* Co (space group P63/mmc), free-standing 1.19 nm thick (0001) film, 6 atomic layers, with 9.6 O atoms/nm² adsorbed in an ordered layer on the top face, 300 K, current along [1-100]: r²SCAN on rescaled PBEsol geometries (remark: not checked against measurements) ballistic conductance per width 12.3 G₀/nm, ballistic conductance per cross-sectional area 0.795 ×10¹⁵ S/m², ratio to the bulk's ballistic conductance per area 0.773, ratio to the bulk's conductivity (at the same constant relaxation time) 0.666, share of the ballistic conductance in the majority spin channel 48 %
* SiO2 on 4H-SiC(1-100), C atom (bonded to 1 C at 1.46 Å and 3 Si at 1.89 to 1.91 Å; bonded to the added C; 0.3 Å into the 4H-SiC from the interface) at interstitial C (charge -1; spin moment 1 μB; 1.1 Å into the amorphous SiO2 from the interface) in a stack: PBEsol ΔSCF on HSE06 geometries (remark: atoms' shifts narrowly missed their lab check; one small model of the interface; the mean of any spin-split line; includes a wider rearrangement of the stack; atoms move off their sites) core-level C 1s binding-energy shift (relative to the same atom without the defect) -1.14 eV
* amorphous In-Ga-Zn oxide (In:Ga:Zn = 2:1:3), O atom (bonded to 1 Ga and 3 Zn; 2.52 Å from the defect) at interstitial H (charge -1; as H on metal; nearest metals Zn at 1.7 Å, In at 1.8 Å, Zn at 2.7 Å, Zn at 2.8 Å and Zn at 3.0 Å): DFT (r2SCAN) (remark: such values missed their lab check; a learned potential made the glass; usually not the lowest form at this charge; includes a lasting rearrangement of the glass; the sign means little, as η is near 1) quadrupole coupling C_Q of ¹⁷O 1.98 MHz, field-gradient asymmetry η 0.90
* wurtzite GaN (space group P63mc), Li on Ga's site next to O on N's site, charge 0, spin 1/2, about Cs symmetry, nucleus: Ga with 4 N at 1.92 to 1.96 Å, 1.94 Å from the atom with the most spin, mean of 2 alike: hybrid DFT (HSE06) quadrupole coupling eQVzz/h of ⁶⁹Ga 15.7 MHz, field-gradient asymmetry η 0.36, net spin on the atom (in its Voronoi cell) -0.006 electrons, net s spin on the atom (in its PAW sphere) -0.005 electrons, net p spin on the atom (in its PAW sphere) -0.011 electrons, net d spin on the atom (in its PAW sphere) 0.008 electrons
* extra hydrogen atom in an interstitial position near the boundary between HfO2/SiO2 and the (001) face of Si0.75Ge0.25 strained to match silicon, a-SiO2, 1.3 Å from interface 1 = upper Si0.75Ge0.25(001) surface in contact with SiO2, 1-fold Si-bonded in the +1 state, 1-fold in the -1 state: hybrid DFT (HSE06) (remark: one site in one model; one charge is only metastable; its rebonding leaves an atom further out short of a bond; this method missed its lab check) transition level above valence band of Si0.75Ge0.25 (0/-1) -0.17 eV, transition level below conduction band of Si0.75Ge0.25 (0/-1) 1.09 eV, transition level above valence band of amorphous SiO2 (0/-1) 3.95 eV, transition level below conduction band of amorphous SiO2 (0/-1) 3.52 eV, transition level above valence band of amorphous HfO2 (0/-1) 3.28 eV, transition level below conduction band of amorphous HfO2 (0/-1) 2.27 eV
* amorphous In-Zn oxide (In:Zn = 2:1), O atom (bonded to 4 In; 2.78 Å from the defect) at interstitial H (charge -1; as H on metal; nearest metals In at 1.8 Å, In at 1.8 Å, In at 3.2 Å, In at 3.5 Å and In at 3.6 Å): HSE06 on r²SCAN geometries (remark: such values missed their lab check; a learned potential made the glass; usually not the lowest form at this charge; includes a lasting rearrangement of the glass) quadrupole coupling C_Q of ¹⁷O 3.23 MHz
* thermal ALD of ZrAl3 on Al-terminated D023-ZrAl3(110) from ZrBr4, then AlH3(N(CH3)3), doses: 10 Pa for 2 s then 100 Pa for 10 s, with 5 s purges: a mean-field microkinetic model on rev-vdW-DF2 (worse than guessing on published processes) (remark: this model missed its lab check; some by-products' volatility is assumed; the cycles deposit an excess of the co-reactant's metal; the co-reactant alone keeps depositing its own metal) net Al growth per cycle (100 °C) 12000 atoms/nm², net Zr growth per cycle (100 °C) 0.012 atoms/nm²
* adsorbate-free GaN(11-20), neutral Sc atom on Ga's site, surface cell area 1.14 nm²: r²SCAN+rVV10 (remark: this method missed its lab check) segregation energy from the fifth atomic layer to the top atomic layer (negative if favourable) -0.69 eV, segregation energy from the fifth atomic layer to the second atomic layer (negative if favourable) -0.11 eV, segregation energy from the fifth atomic layer to the third atomic layer (negative if favourable) -0.03 eV, segregation energy from the fifth atomic layer to the fourth atomic layer (negative if favourable) 0.03 eV
* gaseous SnH3(NHtBu), name: (tert-butylamido)trihydridotin: binary-encounter-Bethe (BEB) theory on G0W0 levels//ωB97X-D3(BJ) (remark: not checked against measurements) electron energy at the peak of the ionization cross section 68 eV
* magnesium zinc selenide (MgZnSe2) (space group No. 115), Mo interstitial, ordered alloy: r²SCAN+rVV10 with HSE06 band edges (remark: a lower state may be missing) zero phonon line (hole capture at charge +1) 1.54 eV, relaxation energy (hole capture at charge +1) 0.31 eV, mean phonon energy (hole capture at charge +1) 27 meV, lower bound on the Huang Rhys factor (hole capture at charge +1) 11.9, classical barrier to nonradiative capture (hole capture at charge +1) 1.20 eV, emission width at 300 K (hole capture at charge +1) 0.31 eV
* cristobalite-like GeSe2 (space group I-42d), interstitial K, with the pure elements as reservoirs: r²SCAN+rVV10 with HSE06 band edges (remark: a lower state may be missing; not checked against measurements) formation energy with Fermi level in mid gap -0.93 eV, most stable charge with Fermi level in mid gap 1 e
* aqueous cleavage of the Si-Ge bond of Si(OH)2-Ge on an edge of a ten-atom cage cut from silicon and capped with H, as on a (100) face, with Si elsewhere (a cluster model of SiGe) by HF, 3 additional explicit water molecules, 1 M etchant, associative pathway, not the lowest path found: LC-ωPBE-D3(BJ)/SMD//B3LYP-D4 (remark: this method missed its lab check; ωB97M-V's barriers for Ge and SiGe are far above those from measured etch rates) Gibbs energy barrier at 25 °C (largest rise from the reactants or any minimum reached first) 66.1 kJ/mol
* 2H-WS2 (P63/mmc) with Mo on 4.17% of the W sites (7.7×10²⁰ cm⁻³), bulk layered crystal, periodic array of neutral dopants, at the undoped r2SCAN+rVV10 lattice, no spin-orbit coupling: LAK on r²SCAN+rVV10 geometries (remark: not checked against measurements) dopant scattering potential for electrons (rms matrix element times cell volume, between states 0.66 Å⁻¹ apart and 0.00 eV from the band edge) 12 eV Å³
* gas-phase dissociation CoCp(CO)(CNMe) → CoCp(CO) + CNMe, CNMe: methyl isocyanide: ωB97M-V//ωB97X-D3(BJ) (remark: not checked against measurements; the double hybrid and the other functionals disagree) bond dissociation energy at 0 K 1.15 eV
* α-quartz SiO2 (space group No. 154), C substitutional on O neighboring the Li interstitial, spin-polarized, total moment 1 μB at charge state +2 and 2 μB at charge state +1, not the lowest-energy structure but a metastable one at charge state +1: DFT (r2SCAN) (remark: one charge is never the lowest (negative U); the pair isn't bound at some charges; one vibration describes it poorly; such values missed their lab check) Huang Rhys factor (charge +2, from the geometry of charge +1) 51, effective phonon energy (charge +2, along the +2/+1 configuration coordinate) 32 meV, effective phonon energy (charge +1, along the +2/+1 configuration coordinate) 21 meV, emission width at 0 K (hole capture at charge +1) 0.50 eV
* a-InGaZnO4 cooled at a rate of 3 × 10¹² K/s, O atom (neighbours Ga at 1.86 Å (which has 4 O), Ga at 1.89 Å (4 O), In at 2.17 Å (4 O); 2.4 Å from the defect) at an O vacancy (charge 0; the missing O was bonded to 2 In and 1 Ga; nearest metals In at 1.4 Å, In at 2.3 Å, Ga at 2.4 Å, In at 3.1 Å and Zn at 3.2 Å): LAK ΔSCF on r²SCAN geometries (remark: not checked against measurements; a learned potential made the glass) core-level O 1s binding-energy shift (relative to its element's mean in the defect-free film) 0.34 eV
* a-InZnO (In:Zn = 5:1), O atom (bonded to 3 In and 1 Zn; 3.27 Å from the defect) at an O vacancy (charge +2; the missing O was bonded to 4 In; nearest metals In at 2.3 Å, In at 2.7 Å, In at 2.7 Å, In at 2.8 Å and In at 3.4 Å): DFT (r2SCAN) (remark: not checked against measurements; a learned potential made the glass; without the cell's charged background, about 0.2 eV higher per unit of positive charge; with the core hole its sign may differ) initial-state O 1s binding-energy shift (relative to its element's mean in the defect-free film) -0.04 eV, initial-state O 1s binding-energy shift (relative to the same atom without the defect) 0.06 eV
* a-In–Ga–Zn–O with cation ratio In:Ga:Zn = 1:3:2, hydroxyl's O at interstitial H (charge +1): HSE06 on r²SCAN geometries (remark: such values missed their lab check; a learned potential made the glass; some sites include a lasting rearrangement of the glass) size of the quadrupole coupling C_Q of ¹⁷O (mean over 35 sites) 5.83 MHz, size of the quadrupole coupling C_Q of ¹⁷O (lowest of 35 sites) 2.81 MHz, size of the quadrupole coupling C_Q of ¹⁷O (highest of 35 sites) 8.66 MHz, scatter (1σ) of the size of the quadrupole coupling C_Q of ¹⁷O (over 35 sites) 1.27 MHz, size of the quadrupole coupling C_Q of ¹⁷O (mean over the 3 sites where it's bonded to 2 Ga) 6.71 MHz, size of the quadrupole coupling C_Q of ¹⁷O (mean over the 5 sites where it's bonded to 1 Ga and 1 Zn) 6.67 MHz
* cubic CaF2, Ca vacancy, total magnetic moment 1 μB for q = +1 and 0 μB for q = 0: HISS mass-weighted displacement ΔQ between the charge states (+1/0) 4.99 amu^½ Å, largest displacement of an atom between the charge states (+1/0) 0.86 Å
* Be-doped Si3Ge (P-4m2, 2.08% of Si sites substituted, 7.5×10²⁰ cm⁻³), ordered alloy, periodic neutral dopants, site beside 2 Si and 2 Ge, undoped r2SCAN lattice, site symmetry mm2, no SOC: LAK on r²SCAN geometries (remark: the same calculation in HSE06 missed its lab check; another form is close in energy, and other methods may prefer it) optical effective mass of the holes 0.414 m_e, unscreened plasma energy 2.24 eV
* (-111)-oriented monoclinic HfO2 after surface hydroxylation (2.3 × 10¹⁴ terminal and 2.3 × 10¹⁴ bridging OH groups/cm²), N atom (bonded to 2 H and C, and to Hf of the surface; donating an H bond to O) of intact adsorbed MeNH2, surface concentration Γ = 0.76 nm⁻²: r²SCAN on r²SCAN+rVV10 geometries Bader charge of N (ground state) -1.27 e, Bader charge of N (with the core hole, counting its charge) -1.28 e, adsorbate's gain of Bader electrons with the core hole (which overstates the charge transfer) 0.19
* reaction Ru(CH2CHCHCH2)(PhEt)* → Ru(PhEt)* + CH2CHCHCH2* on Ru(0001) precovered with 0.6 PhEt per nm², 1.59 nm² cell, PhEt: ethylbenzene: harmonic transition-state theory on optB88-vdW//rev-vdW-DF2 (remark: the same calculation in rev-vdW-DF2 missed its lab check on clean surfaces' barriers; a bond is so stretched that an adsorbate may be little more than its pieces; the barrier may be far too high, as the path may not begin at the reactant's lowest pose; DFT didn't follow the whole path; may be too fast, as any rise to the separated fragments isn't counted) log10 of the forward rate constant in s⁻¹ (200 °C) 4.9, log10 of the forward rate constant in s⁻¹ (300 °C) 6.4, log10 of the forward rate constant in s⁻¹ (400 °C) 7.4
* monoclinic ZrO2 (space group No. 14), Al substitutional on Zr neighboring the H interstitial, charge -1, spin 1/2, about C1 symmetry, nucleus: Al with 6 O at 1.88 to 2.10 Å, part of the defect, 4.25 Å from the atom with the most spin: PBEsol on HSE06 geometries (remark: this charge is never the stable one; the isotropic part lacks core polarization) isotropic ²⁷Al hyperfine coupling a 0.34 MHz, axial ²⁷Al hyperfine coupling b (A∥ = a + 2b) 0.10 MHz
* V_O + NH complex near the a-La2O3/a-SiO2 interface, at a depth of 1.8 Å in amorphous La2O3 from interface 1: TASK (remark: one site in one model; a metastable level in HSE06; the glass itself may hold the carrier; the same calculation in HSE06 missed its lab check) transition level above valence band of amorphous La2O3 (+1/0) 0.41 eV, transition level above valence band of amorphous La2O3 (0/-1) 3.94 eV